{"formula": "Pd2GeSi(100) surface", "sg": "Pmn2_1", "case": "slab thickness = 7.0 Å", "xc": "DFT (PBE)", "mean nearest-neighbour (NN) spacing [Å]": 2.432, "slab thickness between the outermost nuclei [Å]": 5.159, "shortest interatomic distance [Å]": 2.367}
{"formula": "rock salt RbF(001) surface", "case": "slab thickness = 8.4 Å", "xc": "DFT (PBEsol)", "mean nearest-neighbour (NN) spacing [Å]": 2.778, "slab thickness between the outermost nuclei [Å]": 5.594, "shortest interatomic distance [Å]": 2.759}